Calculated properties

Within LDA, the point defect Se_i[0] in tetragonal Pd5Se8 (I-4m2, No. 119) (supercell size: 26 atoms) is found to have a density of states within about 0.4 eV of the Fermi level of 0.451 states/eV per atom. monoclinic Al4YLaCa2Si4 (C2/m, No. 12) was studied in PBEsol, where its bulk modulus equals 70 GPa. an orthorhombic SrLiAs(010) slab (Pnma, No. 62) (film thickness 11.2 Å) was studied in r²SCAN, where its surface energy equals 0.74 J/m2. a monoclinic In2Cu2Sb(100) slab (C2/m, No. 12) (film thickness 12.8 Å) was studied in r²SCAN, where its density of states within about 0.2 eV of the Fermi level equals 0.426 states/eV per atom. Within r2SCAN+D4, the point defect Vac_N[0] (site 5 of 6) in monoclinic Ga2B5N6As (Cm, No. 8) (42-atom simulation cell, with respect to the elemental phases) (remark: doubtful: it includes the strain energy of another functional's geometry) is found to have a defect formation energy of 3.37 eV. tetragonal Sn2AuPdLa (P4/nmm, No. 129) was studied in MGGAC, where its density of states within about 0.2 eV of the Fermi level equals 0.378 states/eV per atom. an orthorhombic CaSr5(010) slab (Pmmn, No. 59) (film thickness 12.5 Å) was studied in TASK, where its work function equals 2.29 eV. tetragonal Cr2CaSrO8 (I-4m2, No. 119) was studied in PET-MAD-S 1.6 (machine-learned potential) (remark: without LO-TO splitting), where its top optical phonon equals 917 cm-1. The (110) surface of HfZrMoZn (P4mm) (4.8 Å film) was studied in HSE06, where its work function equals 4.18 eV. Mo3Co5 (Cmmm) was studied in PET-OMat-S (machine-learned potential), where its volume equals 12.3 Å³/atom. Within PET-OMat-S (machine-learned potential), the point defect Pb_Ge in rutile GeO2 (1 out of 8) is found to have a substitution energy of 3.57 eV. The point defect Li_i[0] in tetragonal Al2InBN4 (P-42m, No. 111) (supercell size: 64 atoms) was studied in r²SCAN, where its theoretical widest gap near the Fermi level equals 2.563 eV and its theoretical gap between filled and empty levels equals 0.000 eV.